{"formula": "Al3BN3P", "sg": "P3m1", "case": "on the lattice of Ga3BN3P", "xc": "DFT-HSE06", "calculated band gap [eV]": 2.05}
{"formula": "Mg3Cu3S4Te2", "sg": "P3m1", "case": "at 1 GPa", "xc": "DFT-HSE06", "calculated band gap [eV]": 0.00}
{"formula": "MgAlGaSnAs4", "sg": "I-4", "case": "under an applied pressure of 3 GPa", "xc": "PBEsol+D3(BJ)", "calculated band gap [eV]": 1.10}
{"formula": "HgNi", "sg": "Pm-3m", "case": "(001) in-plane biaxial strain of -2.25%, no out-of-plane cell relaxation", "xc": "DFT-HSE06", "calculated band gap [eV]": 0.00}